Ru-adsorbed Si-terminated CoSi$_2$(111) surface of the fluorite phase, 1 Ru atom per cell, (Co) subsurface layer 0.77 Å below the top layer as cut, in-plane cell area 147 Å² / r²SCAN / mean Co-Ru bond length between added atoms and the substrate 2.58 Å / mean Si-Ru bond length between added atoms and the substrate 2.34 Å
bare amorphous InGaZnO4, surface Ga atom (bonded to 5 O; 4.1 Å below the adsorbate-free surface's top heavy atom) beside reacted GaMe3 (split into C2H6Ga (on O) and CH3 (on Ga)), coverage 0.86 per nm² / HSE06 ΔSCF on r2SCAN+rVV10 geometries (remark: its lab check passed, but had no case like this; one small patch, and a learned potential made the glass; its calibration, in a metal, may not carry over; other products may be lower) / core-level Ga 2p3/2 binding energy (from the vacuum level of the adsorbate-free surface, calibrated to one measured line) 1123.41 eV
clean (2×2)-reconstructed GaN(000$\bar{1}$) with gallium adatoms, neutral O atom on N's site, 1.05 nm² surface cell / r2SCAN+rVV10 (remark: includes a rearrangement of the surface; the polar slab has an unscreened field; the reference has a trapped carrier, so it depends on that one's depth) / Bader charge of the O atom (in the top atomic layer (a site that bears an adatom)) -1.33 e / Bader charge of the O atom (in the third atomic layer) -1.34 e
gaseous AlF2 / ωB97M-V//ωB97X-D3(BJ) / ground-state spin multiplicity 2
amorphous indium gallium oxide (In:Ga = 2:1 in atomic ratio) with interstitial oxygen, site forming a peroxide in charge state 0, one O bonded to Ga (2.07 Å) and two In (2.31 and 2.55 Å), the other to two In (2.14 and 2.19 Å) / HISS (remark: a learned potential made the glass; not checked against measurements, and a related check on crystals missed; a single hole may be bound too weakly; one site in one model) / effective correlation energy U -1.30 eV
BuNH2 adsorbed on Si(100)-(2×1), with one OH and one H on each dimer, and every OH on the same side of the row, molecularly adsorbed at 0.85 per nm² / r2SCAN+rVV10 / deformation energy of the surface 0.22 eV / deformation energy of the adsorbate 0.02 eV / interaction energy of the deformed adsorbate and surface -1.19 eV / nonlocal dispersion term of the adsorption energy -0.28 eV
a-Al$_2$O$_3$ slab with 7.2 surface OH per nm², reaction O-H* + SiPh(OMe)3 → O-SiPh(OMe)2* + MeOH (SiPh(OMe)3 = trimethoxy(phenyl)silane), 2.22 nm² supercell / r2SCAN+rVV10 (remark: not checked against measurements; one patch of a glass that a learned potential made; the slab has a lower form) / reaction energy (from the separated reactants to the adsorbed products) -1.60 eV / reaction energy (from the separated reactants to the separated products) -0.79 eV / desorption energy of the gaseous product 0.82 eV
Ru (4$\bar{1}$$\bar{3}$0) (P6$_3$/mmc), vicinal, unreconstructed, terrace plane: (10$\bar{1}$0), terrace termination: short d$_{12}$, edge termination: 2nd lowest PBEsol energy, min. CN: 5 (Ru) / RPBE on rescaled PBEsol geometries (remark: not checked against measurements) / surface energy 2.98 J/m²
tetragonal (P42/nmc) phase of HfO$_2$ with cation-site Al on 3.12% of cation sites and anion-site F on 1.56% of anion sites, fully relaxed, single Hf$_{31}$AlO$_{63}$F SQS / r2SCAN+rVV10 (remark: the tetragonal cell is distorted, and is tetragonal only on average) / effective coordination number of Al 4.7 / mean bond length of Al 1.834 Å / effective coordination number of Hf 6.6 / mean bond length of Hf 2.129 Å / effective coordination number of O 3.3 / mean bond length of O 2.118 Å
gas-phase formation of the bare Li⁺ ion via e⁻ + Li(OAc) → Li⁺ + OAc + 2e⁻ / CCSD(T)//ωB97X-D3(BJ) (remark: not checked against measurements) / thermochemical threshold energy at 0 K 10.65 eV
thermal ALD of Rh on Rh(111) from Rh(Me-amd)(CO)2, then O2, doses: 10 Pa for 2 s then 100 Pa for 10 s, with 5 s purges, Me-amd: N,N'-dimethylacetamidinate / a mean-field microkinetic model on RPBE//rev-vdW-DF2 (worse than guessing on published processes) (remark: this model missed its lab check; the model has no sink for the precursor's carbon, so any that stays limits growth; no sign that the precursor is stable; the window has gaps; near this end, the outcome rests on a by-product's vapour pressure, which is very unsure; near this end, growth that counts as self-limited may still rise with the dose) / highest temperature of the ALD window (scanned from 50 to 400 °C) 325 °C
rhombohedral InGaZnO$_4$ (R3m) with Nb substituting for 11.1% of the Zn (1.4×10²¹ dopants per cm³), crystalline, Ga and Zn in distinct layers, ordered neutral dopants, lattice constants fixed at pristine r2SCAN values, SOC neglected / HSE06 on r2SCAN geometries (remark: not checked against measurements; its carriers are neither clearly free nor bound) / mean energy of the majority-spin Nb d level in the conduction band (above the valence band edge) 3.77 eV / bottom of the majority-spin Nb d level in the conduction band (above the valence band edge) 3.73 eV / top of the majority-spin Nb d level in the conduction band (above the valence band edge) 3.85 eV / filling of the majority-spin Nb d level in the conduction band 100 % / share on Nb of the majority-spin Nb d level in the conduction band 73 %
zincblende GeSi (F$\bar{4}$3m), hydrogen interstitial, ordered cell, defect charge +1 / PBEsol (partly with r2SCAN force constants) + T-matrix (remark: not checked against measurements; the real, disordered material conducts heat much less well; rough, as an atom is too loosely held to be harmonic) / resonant phonon-scattering frequency 1.9 THz
CaBe$_2$Ge$_2$ (P4/nmm), DFT-r2SCAN optimised crystal structure / LAK + Boltzmann transport with a constant mean free path (remark: the same calculation in r2SCAN missed its lab check; so anisotropic that a polycrystal's value can lie far from the mean) / ordinary weak-field Hall coefficient at 295 K (negative if electron-like) (field along a) 6.03 ×10⁻¹⁰ m³/C / ordinary weak-field Hall coefficient at 295 K (negative if electron-like) (field along c) 2.10 ×10⁻¹⁰ m³/C / ordinary weak-field Hall coefficient at 295 K (negative if electron-like) (averaged over directions) 4.72 ×10⁻¹⁰ m³/C
amorphous multicomponent oxide with In, Ga and Zn cations in a mole ratio of 2:1:1, In atom (bonded to 5 O; 3.88 Å from the defect) at an O vacancy (charge 0; the missing O was bonded to 3 In and 1 Ga; nearest metals In at 1.5 Å, In at 1.9 Å, Ga at 2.4 Å, In at 2.8 Å and Zn at 3.2 Å) / r²SCAN (remark: such values missed their lab check, which had only other elements; a learned potential made the glass; includes a lasting rearrangement of the glass) / quadrupole coupling C_Q of ¹¹⁵In 218 MHz / field-gradient asymmetry η 0.42
freestanding (100)-oriented cubic Fm-3m HfO$_2$ thin film with a thickness of 2 cation layers, uncovered surfaces, symmetry kept fixed / r2SCAN+rVV10 (remark: not checked against measurements; keeps its phase only while its symmetry is held) / surface energy (mean of both faces) 3.32 J/m² / energy relative to the bulk monoclinic (P21/c) phase 2838.0 meV per cation / energy above the lowest structure found for this film 1426 meV per cation / magnitude of the difference between its faces' vacuum levels 0.00 eV
amorphous In-Ga-Zn oxide (In:Ga:Zn = 2:3:1), Zn atom (bonded to 5 O at 1.97 to 2.31 Å), defect-free, quenched sample 1 / r2SCAN with semicore states (remark: such values missed their lab check; a learned potential made the glass) / quadrupole coupling C_Q of ⁶⁷Zn -18.9 MHz
gas-phase reaction SnMe2 → SnMe + Me / PBE0-D3(BJ) / Sn-C distance to the leaving ligand in the reactant 2.190 Å / total Wiberg-Mayer bond order to the leaving ligand 0.93 / relaxed force constant of the bond that breaks 180 N/m / Bader charge on the leaving ligand in the reactant -0.45 e / electronic dissociation energy to unrelaxed fragments 285 kJ/mol
stepped Si(001)-2x1:H surface, SB steps, rebonded edge structure, reaction Cl(g) + H* → HCl(g) (abstraction by a radical) at a surface Si atom that is rebonded to a step, 4.73 nm² surface cell / HSE06-D3(BJ)//r2SCAN+rVV10 with a CCSD(T) cluster correction (remark: r2SCAN+rVV10 missed its lab check on barriers; no saddle was found; the barrier from the intact adsorbed state is unknown; the path is probably at a poor site) / overall barrier (largest rise from any state to a later one, desorption included) 0.14 eV
rutile TiO2 with 1 Ge for Ti in 8 formula units, (101) film clamped to the lattice of RuO2, space group P-1, the ideal rutile cell's axes / PBEsol on r2SCAN+rVV10 geometries (remark: not checked against measurements) / mean Born effective charge of O along a -3.05 e / mean Born effective charge of O along b -2.93 e / mean Born effective charge of O along c -3.55 e
t-phase ZrO$_2$ (P42/nmc) with 3.12% Ca (cation-site basis) and 1.56% compensating O vacancies (O-site basis), on a (001) polar-phase template at -1% epitaxial strain, in its own energetically favored orientation, one Zr$_{31}$CaO$_{63}$ quasirandom configuration / r²SCAN (remark: the same calculation in r2SCAN+rVV10 missed its lab check) / mean static permittivity (at fixed strain) 47.6 / static permittivity normal to the film (at fixed strain, with its fourfold axis in the film's plane) 65.3 / lowest principal static permittivity (at fixed strain) 19.4 / middle principal static permittivity (at fixed strain) 56.3 / highest principal static permittivity (at fixed strain) 67.3
clean (111) surface of copper, reaction HfCp(NMe2)3 → C11H22HfN3* + H* (by C-H scission; HfCp(NMe2)3 = (cyclopentadienyl)tris(dimethylamido)hafnium) at a full inhibitor layer of ethanethiol (bound by EtSH → C2H5S* + ½ H2; 6.1 per nm²), less one molecule per cell,, surface cell area 1.48 nm², p = 10 Pa / transition-state theory on r2SCAN+rVV10 (remark: not checked against measurements; a product has no bond to the surface, and might desorb; the inhibitors move aside, over an unknown barrier; with estimated vibrations) / log10 of the reverse rate constant in s⁻¹ (250 °C) 7.2
LiNbO3-type LiTaO$_3$, aluminum substituting for lithium, Δμ$_i$ = 0 for all elements, relative to the elemental phases / r2SCAN with HSE06 band edges (remark: not checked against measurements) / formation energy with Fermi level in mid gap -2.85 eV / most stable charge with Fermi level in mid gap 2 e
WC (P$\bar{6}$m2), C lattice sites left vacant at random, C-site fraction 12%, overall site fraction 5.9/100 / LDA on PBEsol geometries / density of states at the Fermi level 0.31 states/(eV atom)
otherwise H-covered Si0.75Ge0.25(001)-2×1, reaction Cl* + H* → HCl(g) (recombinative desorption) at the two atoms of one dimer (Si-Cl and Si-H), 2.41 nm² cell / r2SCAN+rVV10 (remark: not checked against measurements; one random arrangement of the alloy) / reaction energy (to the separated products) 3.04 eV / reaction energy (to the adsorbed products, before desorption) 2.77 eV / desorption energy of the gaseous product 0.27 eV
decomposition of surface-bound SiBr$_2$N(CH$_3$)$_2$ to surface-bound N(CH$_3$)$_2$ and SiBr$_2$ on silicon-terminated Mo$_3$Si(110) / harmonic transition-state theory on RPBE//rev-vdW-DF2 / log10 of the forward rate constant in s⁻¹ (200 °C) 8.0 / log10 of the forward rate constant in s⁻¹ (300 °C) 8.9 / log10 of the forward rate constant in s⁻¹ (400 °C) 9.6 / log10 of the backward rate constant in s⁻¹ (300 °C, per site at unit coverages) 9.9
amorphous multicomponent oxide with In, Ga and Zn cations in a mole ratio of 3:1:2, O atom (neighbours Ga at 1.93 Å (which has 5 O), In at 2.13 Å (6 O), In at 2.16 Å (6 O), Zn at 2.31 Å (5 O)), sample 1, generated by quenching, no defect introduced / HSE06 ΔSCF on r2SCAN geometries (remark: not checked against measurements; a learned potential made the glass) / core-level O 1s binding-energy shift (relative to its element's mean in the defect-free film) -0.01 eV
La,W-codoped polar orthorhombic ZrO$_2$ (Pca2₁) with 6.25% La and 3.12% W on the cation sites, fully relaxed, single Zr$_{29}$La$_2$WO$_{64}$ SQS / r2SCAN+rVV10 / mean Born effective charge of La 4.36 e / mean Born effective charge of Zr 5.39 e / mean Born effective charge of W 6.71 e / mean Born effective charge of O -2.68 e
CpTiCl3* + AlI$_2$* → CpTiCl2* + AlClI$_2$* on the Al-terminated Al$_3$Ti(110) surface / r2SCAN+rVV10//rev-vdW-DF2 (remark: this method puts whole depositions too far uphill; may include the slab's own magnetism) / reaction energy (each species adsorbed separately) -0.99 eV
Ti on an inner site of S in free-standing monolayer TiS3 / r2SCAN+rVV10 + SOC (remark: a shallow level, mostly set by the cell's size; depends on the cell's size; the same atoms are lower as another defect; such values missed their lab check) / transition level above valence band (+1/0) 0.25 eV / transition level below conduction band (+1/0) 0.27 eV / transition level relative to the vacuum level (+1/0) -5.33 eV
gas-phase reaction InF2(OH) → InF(OH) + F / a collision-limit estimate on r2SCAN-D4//PBE0-D3(BJ) (remark: not checked against measurements) / log10 of an upper bound on the high-pressure rate constant in s⁻¹ (200 °C) -30.1 / log10 of an upper bound on the high-pressure rate constant in s⁻¹ (300 °C) -21.9 / log10 of an upper bound on the high-pressure rate constant in s⁻¹ (400 °C) -16.1
(110) surface of molybdenum carrying 0.9 F per nm² on the terrace, etch step *MoO + *F → MoOF(g) (the Mo is an adatom, and takes F from the terrace), 1.12 nm² surface cell / r2SCAN+rVV10 / Bader charge of the reacting F atom at the transition state -0.77 e